Formula, Symmetry, Method, Result
VMo₁₄Cr, #123, DFT-r2SCAN, mean atoms-in-molecules (AIM) basin volume for V 10.7 Å^3; mean atoms-in-molecules (AIM) basin volume for Mo 15.8 Å^3; mean atoms-in-molecules (AIM) basin volume for Cr 12.0 Å^3
Eu₃InO₆, #36, DFT-r2SCAN, mean atoms-in-molecules (AIM) basin volume for Eu 15.1 Å^3; mean atoms-in-molecules (AIM) basin volume for In 15.0 Å^3; mean atoms-in-molecules (AIM) basin volume for O 14.3 Å^3
MgGeB₂O₆, #15, DFT-r2SCAN, mean atoms-in-molecules (AIM) basin volume for Mg 4.4 Å^3; mean atoms-in-molecules (AIM) basin volume for Ge 6.4 Å^3; mean atoms-in-molecules (AIM) basin volume for B 1.2 Å^3; mean atoms-in-molecules (AIM) basin volume for O 12.3 Å^3
Tl₄PbPu₃O₁₂, #229, r2SCAN+U, mean atoms-in-molecules (AIM) basin volume for Tl 25.9 Å^3; mean atoms-in-molecules (AIM) basin volume for Pb 19.5 Å^3; mean atoms-in-molecules (AIM) basin volume for Pu 13.8 Å^3; mean atoms-in-molecules (AIM) basin volume for O 13.8 Å^3
Sr₂AgIn₆, #164, DFT-r2SCAN, mean atoms-in-molecules (AIM) basin volume for Sr 21.2 Å^3; mean atoms-in-molecules (AIM) basin volume for Ag 25.3 Å^3; mean atoms-in-molecules (AIM) basin volume for In 29.5 Å^3
Sc₂MnGeC, #123, DFT-r2SCAN, mean atoms-in-molecules (AIM) basin volume for Sc 10.8 Å^3; mean atoms-in-molecules (AIM) basin volume for Mn 14.1 Å^3; mean atoms-in-molecules (AIM) basin volume for Ge 29.9 Å^3; mean atoms-in-molecules (AIM) basin volume for C 14.5 Å^3
V4W3Ru2, P-3m1, DFT-r2SCAN, mean atoms-in-molecules (AIM) basin volume for V 9.7 Å^3; mean atoms-in-molecules (AIM) basin volume for W 17.4 Å^3; mean atoms-in-molecules (AIM) basin volume for Ru 17.9 Å^3
Ti₂Mn₂CoIrGe₂, #115, DFT-r2SCAN, mean atoms-in-molecules (AIM) basin volume for Ti 8.9 Å^3; mean atoms-in-molecules (AIM) basin volume for Mn 11.9 Å^3; mean atoms-in-molecules (AIM) basin volume for Co 13.2 Å^3; mean atoms-in-molecules (AIM) basin volume for Ir 19.0 Å^3; mean atoms-in-molecules (AIM) basin volume for Ge 13.8 Å^3
Y₃HfBi₅, #193, r2SCAN+rVV10, mean atoms-in-molecules (AIM) basin volume for Y 17.5 Å^3; mean atoms-in-molecules (AIM) basin volume for Hf 17.1 Å^3; mean atoms-in-molecules (AIM) basin volume for Bi 35.8 Å^3
Y₄ScS₇, #8, DFT-r2SCAN, mean atoms-in-molecules (AIM) basin volume for Y 14.6 Å^3; mean atoms-in-molecules (AIM) basin volume for Sc 10.6 Å^3; mean atoms-in-molecules (AIM) basin volume for S 28.0 Å^3
KYPo₂, #166, r2SCAN+rVV10, mean atoms-in-molecules (AIM) basin volume for K 22.7 Å^3; mean atoms-in-molecules (AIM) basin volume for Y 17.4 Å^3; mean atoms-in-molecules (AIM) basin volume for Po 54.6 Å^3
RbPtAtO6, P312, DFT-r2SCAN, mean atoms-in-molecules (AIM) basin volume for Rb 27.2 Å^3; mean atoms-in-molecules (AIM) basin volume for Pt 12.2 Å^3; mean atoms-in-molecules (AIM) basin volume for At 12.8 Å^3; mean atoms-in-molecules (AIM) basin volume for O 15.8 Å^3
SmCo2Si2, I4/mmm, DFT-r2SCAN, mean atoms-in-molecules (AIM) basin volume for Sm 16.8 Å^3; mean atoms-in-molecules (AIM) basin volume for Co 13.7 Å^3; mean atoms-in-molecules (AIM) basin volume for Si 15.2 Å^3
CrFeAlB₂, #38, DFT-r2SCAN, mean atoms-in-molecules (AIM) basin volume for Cr 10.6 Å^3; mean atoms-in-molecules (AIM) basin volume for Fe 11.5 Å^3; mean atoms-in-molecules (AIM) basin volume for Al 6.5 Å^3; mean atoms-in-molecules (AIM) basin volume for B 8.7 Å^3
Sc₃MgO, #47, DFT-r2SCAN, mean atoms-in-molecules (AIM) basin volume for Sc 17.6 Å^3; mean atoms-in-molecules (AIM) basin volume for Mg 26.2 Å^3; mean atoms-in-molecules (AIM) basin volume for O 12.4 Å^3
La₃Ni₂Rh₇, #166, DFT-r2SCAN, mean atoms-in-molecules (AIM) basin volume for La 19.6 Å^3; mean atoms-in-molecules (AIM) basin volume for Ni 12.3 Å^3; mean atoms-in-molecules (AIM) basin volume for Rh 17.9 Å^3
SrMg₂Zn₄, #139, DFT-r2SCAN, mean atoms-in-molecules (AIM) basin volume for Sr 19.0 Å^3; mean atoms-in-molecules (AIM) basin volume for Mg 7.3 Å^3; mean atoms-in-molecules (AIM) basin volume for Zn 26.4 Å^3
Co₅Ni₃, #119, DFT-r2SCAN, mean atoms-in-molecules (AIM) basin volume for Co 10.5 Å^3; mean atoms-in-molecules (AIM) basin volume for Ni 10.8 Å^3
Fe₁₅Rh, #221, DFT-r2SCAN, mean atoms-in-molecules (AIM) basin volume for Fe 11.6 Å^3; mean atoms-in-molecules (AIM) basin volume for Rh 16.3 Å^3
CuTiPS₅, #2, r2SCAN+rVV10, mean atoms-in-molecules (AIM) basin volume for Cu 13.0 Å^3; mean atoms-in-molecules (AIM) basin volume for Ti 8.8 Å^3; mean atoms-in-molecules (AIM) basin volume for P 10.1 Å^3; mean atoms-in-molecules (AIM) basin volume for S 26.6 Å^3
Sr5PtAg, P21/m, DFT-r2SCAN, mean atoms-in-molecules (AIM) basin volume for Sr 33.6 Å^3; mean atoms-in-molecules (AIM) basin volume for Pt 54.6 Å^3; mean atoms-in-molecules (AIM) basin volume for Ag 57.7 Å^3
Ba₆PoO₈, #225, DFT-r2SCAN, mean atoms-in-molecules (AIM) basin volume for Ba 25.8 Å^3; mean atoms-in-molecules (AIM) basin volume for Po 16.5 Å^3; mean atoms-in-molecules (AIM) basin volume for O 18.0 Å^3
Rb₃PaGe₂Se₆, #12, r2SCAN+rVV10, mean atoms-in-molecules (AIM) basin volume for Rb 28.2 Å^3; mean atoms-in-molecules (AIM) basin volume for Pa 20.4 Å^3; mean atoms-in-molecules (AIM) basin volume for Ge 19.0 Å^3; mean atoms-in-molecules (AIM) basin volume for Se 35.1 Å^3
Y4RhInGe4, C2/m, DFT-r2SCAN, mean atoms-in-molecules (AIM) basin volume for Y 16.4 Å^3; mean atoms-in-molecules (AIM) basin volume for Rh 21.5 Å^3; mean atoms-in-molecules (AIM) basin volume for In 27.9 Å^3; mean atoms-in-molecules (AIM) basin volume for Ge 25.0 Å^3